Computed values

[r²SCAN+rVV10 shifted to the HSE06 gap] manganese thiophosphate (space group R3̄, rhombohedral): direct absorption edge (α = 1 μm⁻¹) = 3.10 eV, calculated onset energy in excess of the band gap Eg = 0.03 eV, direct absorption edge (α = 10 μm⁻¹) = 3.68 eV, coefficient of direct absorption for 589 nm light = 0.00 per μm, photovoltaic efficiency limit of a 0.5 μm film from direct optical transitions = 3.4 %
[r²SCAN shifted to the HSE06 gap] NaGaF₄ (space group Pbcn, orthorhombic): direct absorption edge (α = 1 μm⁻¹) = 7.99 eV, calculated onset energy in excess of the band gap Eg = 0.11 eV, direct absorption edge (α = 10 μm⁻¹) = 8.97 eV, coefficient of direct absorption for 589 nm light = 0.00 per μm, photovoltaic efficiency limit of a 0.5 μm film from direct optical transitions = 0.0 %
[r²SCAN shifted to the HSE06 gap] KTl2CeOF5 (space group I4mm): direct absorption edge (α = 1 μm⁻¹) = 4.90 eV, calculated onset energy in excess of the band gap Eg = 0.43 eV, direct absorption edge (α = 10 μm⁻¹) = 5.55 eV, coefficient of direct absorption for 589 nm light = 0.00 per μm, photovoltaic efficiency limit of a 0.5 μm film from direct optical transitions = 0.0 %
[r²SCAN+rVV10 shifted to the HSE06 gap] LiNpCl5 (space group C2/c): direct absorption edge (α = 1 μm⁻¹) = 3.51 eV, calculated onset energy in excess of the band gap Eg = 0.33 eV, direct absorption edge (α = 10 μm⁻¹) = 4.67 eV, coefficient of direct absorption for 589 nm light = 0.00 per μm, photovoltaic efficiency limit of a 0.5 μm film from direct optical transitions = 1.3 %
[r²SCAN+rVV10 shifted to the HSE06 gap] PbUTe2O8 (space group P21/c): direct absorption edge (α = 1 μm⁻¹) = 3.63 eV, calculated onset energy in excess of the band gap Eg = 0.18 eV, direct absorption edge (α = 10 μm⁻¹) = 3.88 eV, coefficient of direct absorption for 589 nm light = 0.00 per μm, photovoltaic efficiency limit of a 0.5 μm film from direct optical transitions = 0.8 %
[r²SCAN+U shifted to the HSE06 gap] LiHf₂VF₁₁ (space group C2/m, monoclinic): direct absorption edge (α = 1 μm⁻¹) = 3.87 eV, calculated onset energy in excess of the band gap Eg = 0.00 eV, direct absorption edge (α = 10 μm⁻¹) = 4.33 eV, coefficient of direct absorption for 589 nm light = 0.00 per μm, photovoltaic efficiency limit of a 0.5 μm film from direct optical transitions = 0.1 %
[r²SCAN shifted to the HSE06 gap] B₄CO₄ (space group I4̄, tetragonal): direct absorption edge (α = 1 μm⁻¹) = 7.37 eV, calculated onset energy in excess of the band gap Eg = 0.34 eV, direct absorption edge (α = 10 μm⁻¹) = 8.49 eV, coefficient of direct absorption for 589 nm light = 0.00 per μm, photovoltaic efficiency limit of a 0.5 μm film from direct optical transitions = 0.0 %
[r²SCAN shifted to the HSE06 gap] TbTmO₂(OH)₂ (space group Pm, monoclinic) (remark: 4f levels left out): direct absorption edge (α = 1 μm⁻¹) = 6.18 eV, calculated onset energy in excess of the band gap Eg = 0.52 eV, direct absorption edge (α = 10 μm⁻¹) = 6.61 eV, coefficient of direct absorption for 589 nm light = 0.00 per μm, photovoltaic efficiency limit of a 0.5 μm film from direct optical transitions = 0.0 %